Simulation summary

[r²SCAN] In4BAs2Sb3 (space group Cm, No. 8), neutral In_As center (site 2 of 2), relative to the pure elements, supercell of 30 atoms (remark: doubtful: it includes the strain energy of another functional's geometry): E_form = 2.25 eV
[revPBE+D3(BJ)] InAl3N4 (space group P3m1), neutral N vacancy (site 1 of 4), 32-atom cell, from the pure elements (remark: doubtful: it includes the strain energy of another functional's geometry): E_form = 5.51 eV
[PBE] MgMnF4 (space group Cmmm), neutral Mg-on-Mn antisite, 24-atom cell, from the pure elements: E_form = -3.54 eV
[LDA] 2H-indium(II) selenide (space group P63/mmc, No. 194), neutral V_Se center, biaxially strained by -4.5% in the (0001) plane, supercell of 32 atoms, indium-rich (remark: doubtful: it includes the strain energy of another functional's geometry): E_form = 1.05 eV
[PBEsol] GeSi3O8 (space group P-4, No. 81), neutral V_O center (next to 1 Ge and 1 Si), relative to the pure elements, supercell of 24 atoms: E_form = 3.85 eV
[r²SCAN+rVV10] ScGe2SbTe5 (space group P3m1, No. 156), neutral V_Sb center, relative to the pure elements, supercell of 36 atoms: E_form = 1.09 eV
[PBE] Zr3Ti2N5 (space group R-3m, No. 166), neutral N_i center, relative to the pure elements, supercell of 40 atoms: E_form = 3.55 eV
[LDA] AlGaMgO4 (space group R3m, No. 160), neutral Al_Ga center, relative to the pure elements, supercell of 28 atoms: E_form = -3.31 eV
[r²SCAN+rVV10] In3Al2As5 (space group R3m, No. 160), neutral V_Al center (site 2 of 2), relative to the pure elements, supercell of 40 atoms: E_form = 3.88 eV
[PBE+D3(BJ)] Al4SnO8 (space group C2/m), neutral O vacancy (next to 1 Al), 26-atom cell, from the pure elements (remark: doubtful: it includes the strain energy of another functional's geometry): E_form = 4.62 eV
[PBE+D3(BJ)] In3AlN4 (space group Pm, No. 6), neutral V_In center (site 2 of 3), relative to the pure elements, supercell of 32 atoms (remark: doubtful: it includes the strain energy of another functional's geometry): E_form = 6.10 eV
[SevenNet-0 (machine-learned potential)] NbMoN2 (space group P-6m2, No. 187), neutral Mo_Nb center, relative to the pure elements, supercell of 48 atoms: E_form = 0.31 eV
[PBE] AlGa3P4 (space group P-43m, No. 215), neutral P_Ga center, relative to the pure elements, supercell of 32 atoms (remark: doubtful: it includes the strain energy of another functional's geometry): E_form = 2.67 eV
[PBE] Ta2Si (ditantalum silicide) (space group I4/mcm, No. 140), neutral V_Ta center, Ta-rich limit, 24-atom supercell: E_form = 2.98 eV
[PBEsol] In2NS (space group R-3m, No. 166), neutral S_N center, relative to the pure elements, supercell of 28 atoms (remark: doubtful: it includes the strain energy of another functional's geometry): E_form = -1.21 eV
[PBE] SiGeO4 (space group Cmmm, No. 65), neutral V_O center (next to 1 Ge and 2 Si), relative to the pure elements, supercell of 24 atoms: E_form = 4.36 eV
[rVV10] Mo3WS8 (space group Imm2, No. 44), neutral V_S center (site 2 of 4), relative to the pure elements, supercell of 24 atoms: E_form = 3.09 eV
[SevenNet-l3i5 (machine-learned potential)] Pb2SSe (space group R-3m, No. 166), neutral V_S center, relative to the pure elements, supercell of 28 atoms: E_form = 1.73 eV
[PBEsol] Al2AsP (space group P-4m2, No. 115), neutral O_i center, relative to the pure elements, supercell of 32 atoms: E_form = -2.02 eV
[PBEsol] InScN2 (space group Cm), neutral N vacancy (site 3 of 6), 36-atom cell, from the pure elements: E_form = 2.42 eV
[PBE] Ge3Si7 (space group R3m, No. 160), neutral Ge_Si center (site 2 of 7), Si-rich limit, 40-atom supercell (remark: doubtful: it includes the strain energy of another functional's geometry): E_form = -0.01 eV
[PBE] Mg3CdZn4O8 (space group Pm, No. 6), neutral V_O center (site 4 of 6), relative to the pure elements, supercell of 32 atoms: E_form = 3.54 eV
[r²SCAN] Nb2W2CN3 (space group Pm), neutral H interstitial, 24-atom cell, from the pure elements: E_form = 1.39 eV
[r²SCAN+D3(BJ)-ATM] Cd3HgSTe2Se (space group Cm), neutral Se vacancy, 32-atom cell, from the pure elements (remark: doubtful: it includes the strain energy of another functional's geometry): E_form = 2.18 eV